Formula, Symmetry, Case, Functional, Remark, Result
unmodified copper (100), -, "ordered monolayer of the alcohol C10H5F17O (R-OH → RO* + ½ H2, R = 1H,1H,2H,2H-perfluorodecyl), 3.16 molecules/nm², 1 per cell", rev-vdW-DF2, not checked against measurements, SAM formation energy per molecule vs the unfunctionalized surface and gas-phase precursor (negative if exothermic) -1.02 eV; reaction energy per unit area relative to the uncoated surface and gas-phase molecules (negative = favorable) -3.2 eV/nm²; surface work function prior to functionalisation 4.81 eV
zincblende ZnS(110) surface with one H₂S adsorbed per surface Zn atom and 1/3 of the molecules dissociated to SH + H, -, "band of the S-H stretch of hydrogen-bonded SH2 bonded to Zn (the lower in wavenumber of 2 such; one mode per cell) at the reacting site after the step S-H* + MoO2Cl2 → S-MoO2Cl* + HCl, cell area 1.2 nm²", DFT (PBEsol), not checked against measurements; the product may have lower forms, I_IR per cell (E ⊥ surface) 10 km/mol
"In-Ga-Zn oxide (amorphous, 5:1:6 metal atomic ratio)", -, "Ga atom (bonded to 4 O at 1.85 to 1.90 Å), quenched sample no. 5, free of defects", r2SCAN with semicore states, "such values missed their lab check; a learned potential made the glass; the sign means little, as η is near 1", C_Q (e²qQ/h) of ⁷¹Ga 27.4 MHz
clean monoclinic HfO₂(-111) surface, -, "one impact of a neutral 50 eV Ar atom, 30° off-normal incidence, trajectory 1.97 Å from O 1.0 Å beneath the top and 0.48 Å from Hf 1.5 Å beneath the top, 0 K substrate, at the instant the projectile feels the largest force", r2SCAN molecular dynamics, "one trajectory, not a mean", force experienced by the projectile 124.4 eV/Å; distance r from the incident particle to the nearest Hf atom 1.42 Å; projectile depth coordinate measured from the host's highest atom (positive into the solid) 0.11 Å; kinetic energy (KE) of the impinging particle 9.46 eV
H-decorated V_O near the interface between the (100) face of orthorhombic Hf₀.₅Zr₀.₅O₂ and amorphous SiO₂, -, 0.6 Å into the a-SiO₂ from interface 1, HSE06 hybrid DFT, one site in one model; shallow levels aren't counted; the passivant doesn't stay bonded at the defect; includes a wider rearrangement of the stack, favoured charge state with the Fermi level at the valence band edge of orthorhombic Hf₀.₅Zr₀.₅O₂ 3 e
monoclinic zirconia, -, "nearest-neighbor C_O–Ta_Zr pair, charge 0, spin 1/2, on the O site with 4 Zr at a mean 2.21 Å, about C1 symmetry, nucleus: O with 4 Zr at 2.15 to 2.27 Å, 2.76 Å from the atom with the most spin", HSE06 hybrid DFT, this charge is never the stable one, oxygen-17 hyperfine interaction tensor eigenvalue closest to zero -1.34 MHz; ¹⁷O principal hyperfine coupling constant (middle by magnitude) -1.58 MHz; ¹⁷O HFC principal value A_ii (greatest in magnitude) -11.2 MHz; core-polarization contribution to the ¹⁷O isotropic hyperfine coupling constant 2.30 MHz
4H-silicon carbide, -, "nearest-neighbor P_Si–Sc_Si pair, 4H polytype, charge +1, C1 symmetry, local vibrational mode: the only one, mostly of atoms other than the defect's P, in a phonon gap", r2SCAN meta-GGA, -, mode KE fraction on one C (1.75 Å from defect P) 0.60; fractional contribution of a nearby carbon atom to the kinetic energy of the mode (greater of 2 such contributions) 0.07; squared amplitude of the normalized mass-weighted eigenvector on a Sc atom close to the defect 0.05; mode KE fraction on one C (1.81 Å from defect P) 0.03; mode KE fraction on one C (1.83 Å from defect P) 0.02; fractional contribution of a nearby carbon atom to the kinetic energy of the mode (lesser of 2 such contributions) 0.02
zinc-blende Si₀.₅Ge₀.₅, "F-43m, No. 216", "Hg_Si defect, ordered alloy, q = 0, S = 1, ~C_3v", HSE06 hybrid DFT, the ground state is unsure, total spin population on the Ge atoms 1.21 electrons; total spin population on the Hg atoms 0.24 electrons; total spin population on the Si atoms 0.55 electrons
structurally distorted (100)-oriented cubic TaN with a bare surface, -, "surface Ta atom (bonded to 5 N, and to F of the adsorbate; 0.5 Å below the adsorbate-free surface's top heavy atom; one of 2 alike) beside reacted CF2 (split into C (on N and Ta) and 2 × F (on Ta)), surface coverage 0.65 nm⁻²", RPBE ΔSCF on r2SCAN+rVV10 geometries, "its lab check passed, but had no case like this; the thin slab distorts; the surface is metastable, as it has a lower form; the slab is probably too thin, so it may be 0.4 eV off; other products may be lower", Ta 4f7/2 relative binding energy (substrate line set to zero) 0.25 eV
tetragonal TiAlN₂, "I4₁/amd, No. 141", "argon trapped by the aluminum vacancy, Ar next to 6 N and 3 Ti and 5 Al, one Ti atom moved from its own site to a site of Al, including the vacancy's formation, Ar taken from Ar gas, removed Al referred to the pure element", r2SCAN+rVV10 on rescaled r2SCAN geometries, not checked against measurements, energy of solution ΔE_sol (ZPE not included) 9.72 eV; zero-point-corrected dissolution energy (zero-point term from r²SCAN) 9.78 eV
cubic Y2O3, Ia-3, "Ge on Y's site next to N on O's site, charge 0, on the Y site with 6 O at 2.25 to 2.33 Å, atom: N with 1 Ge at 1.83 Å and 3 Y at 2.39 to 2.45 Å, part of the defect", r2SCAN ΔSCF, such values missed their lab check, ΔE_B(N 1s) relative to N_O (q = -1) 1.55 eV; initial-state contribution to the N 1s core-level shift relative to substitutional N on the O site in charge state -1 1.45 eV; final-state contribution to the N 1s core-level shift relative to N on the O site in charge state -1 0.10 eV
"near-interface V_N, SiO₂ on the polar faces of GaN", -, "0.7 Å inside GaN from its N-polar (000-1) interface with SiO₂ (interface 2), bonded to 3 Ga and 1 Si", HISS, one site in one model; a metastable level in HSE06; the defect moves or rebonds away from this site; includes a wider rearrangement of the stack; the same calculation in HSE06 missed its lab check, thermodynamic charge transition level ε(+3/+2) referenced to the GaN valence band maximum 2.60 eV